First-principles data

formula, space group, system, theory, result
L1₁-ordered PtCu, -, "+2% uniaxial strain along [0001], other dimensions held", PET-OMat-S (machine-learned potential), energy relative to the unstrained structure 4.811 meV atom⁻¹; uniaxial normal stress (compression negative) 5.451 GPa
WMoS2Se2, P-3m1, -0.5% uniaxial strain along [1-100], PET-MAD-S 1.6+D3(BJ) (machine-learned potential), energy relative to the unstrained structure 0.256 meV atom⁻¹; uniaxial normal stress (compression negative) -0.927 GPa
CuBiSCl2, Cmcm, +2% uniaxial strain along [100], PBE+D3(BJ), energy relative to the unstrained structure 0.923 meV atom⁻¹; uniaxial normal stress (compression negative) 0.760 GPa
ordered W0.5Mo0.5Se2, P-3m1, +3% biaxial strain in the (0001) plane, GFN1-xTB (tight binding), energy relative to the unstrained structure 18.30 meV atom⁻¹; average in-plane stress (tensile positive) 4.814 GPa